MACE-MPA-0 (machine-learned potential) predicts that Zr3Ni4Si3Ge (space group Imm2) (-2% biaxial strain in the (001) plane) has an elastic strain energy of 11.86 meV/atom and an average in-plane stress (tensile positive) of -6.661 GPa.
PET-OMat-S (machine-learned potential) gives LaTiNi2Ge2 (space group P-3m1) (+3% biaxial strain in the (0001) plane, other dimensions held) an elastic strain energy of 26.39 meV/atom and an average in-plane stress (tensile positive) of 7.566 GPa.
PET-OMat-S (machine-learned potential) gives Nb$_2$Ti$_3$V$_4$ (space group No. 164) ((0001) biaxial strain, ε$_∥$ = +2%, ε$_⊥$ = 0) an elastic strain energy of 11.57 meV/atom and an average in-plane stress (tensile positive) of 5.693 GPa.
DFT (PBEsol) predicts that Zn2SiO4 (space group I-42d) (-1% uniaxial strain along [001]) has an elastic strain energy of 0.308 meV/atom and a uniaxial stress σ (positive in tension) of -0.796 GPa.
r2SCAN meta-GGA gives In8NAs7 (space group R3) (+3% shear strain between [1-100] and [0001]) an elastic strain energy of 2.048 meV/atom and a shear stress of 0.902 GPa.
PET-OMat-S (machine-learned potential) gives Co$_5$Cu$_3$ (space group No. 166) (biaxial ε$_∥$ = +2.25%, (0001) plane) an elastic strain energy of 12.31 meV/atom and an average in-plane stress (tensile positive) of 7.455 GPa.
r2SCAN meta-GGA predicts that AuSi$_2$ (space group No. 61) (sheared by +1.5% between the [100] and [001] axes) has an elastic strain energy of 0.693 meV/atom and a shear stress of 0.845 GPa.
PET-MAD-S 1.6 (machine-learned potential) gives MgZnO2 (space group C2/m) (+1.5% biaxial strain in the (001) plane) an elastic strain energy of 4.574 meV/atom and an average in-plane stress (tensile positive) of 5.033 GPa.
PET-OMat-S (machine-learned potential) predicts that SrAuAs (space group P-6m2) (+0.8% biaxial strain in the (0001) plane) has an elastic strain energy of 1.613 meV/atom and an average in-plane stress (tensile positive) of 1.263 GPa.
PET-OMAD-S (machine-learned potential) predicts that AlIn$_6$Sb$_7$ (space group No. 160) (uniaxial strain ε = +2% along [0001]) has an elastic strain energy of 2.872 meV/atom and a uniaxial stress σ (positive in tension) of 1.358 GPa.
SevenNet-l3i5 (machine-learned potential) predicts that AsCaGaO (space group No. 186) (sheared by +0.75% between the [0001] and [1-100] axes) has an elastic strain energy of 0.076 meV/atom and a shear stress of 0.170 GPa.
vdW-DF gives Cs$_3$NbO$_4$ (space group No. 44) (biaxial ε$_∥$ = +0.75%, (001) plane) an elastic strain energy of 0.413 meV/atom and an average in-plane stress (tensile positive) of 0.307 GPa.
SevenNet-0 (machine-learned potential) gives Ge$_3$Si$_5$Sn$_2$ (space group No. 8) (uniaxial strain ε = -0.75% along [001]) an elastic strain energy of 0.273 meV/atom and a uniaxial stress σ (positive in tension) of -0.479 GPa.
MACE-MPA-0 (machine-learned potential) gives GaMn$_3$Se$_8$V (space group No. 160) (biaxial ε$_∥$ = +0.5%, (0001) plane) an elastic strain energy of 0.286 meV/atom and an average in-plane stress (tensile positive) of 0.427 GPa.
GFN1-xTB (tight binding) gives As$_2$Ga$_5$P$_3$ (space group No. 5) (biaxial ε$_∥$ = -1%, (010) plane) an elastic strain energy of 1.445 meV/atom and an average in-plane stress (tensile positive) of -1.022 GPa.
DFT (PBEsol) gives Ag$_2$Al$_4$Cu (space group No. 160) (biaxial ε$_∥$ = -3%, (0001) plane) (remark: doubtful) an elastic strain energy of 16.07 meV/atom.